Calculated properties

Task: estimate the r2SCAN, with a whole hole result for Ti4VGe3 [P-31m] (element: V, hole: whole) (remark: may be 1 to 2 eV off in a magnet with no gap).
Answer: first inflection point of the V K-edge with a full core hole 5468.0 eV, full-core-hole first-peak position in V 1s XAS 5477.3 eV and position of the vanadium K-edge absorption maximum in the full core-hole (FCH) approximation 5477.3 eV